First-principles data

Q: What does DFT (LDA) give for a two-dimensional crystal of 2H beta-gallium(II) selenide (layer count 2)?
A: The electron affinity is 4.09 eV.
As measured, GaSe (phase not stated) has an electron affinity of 3.35 eV.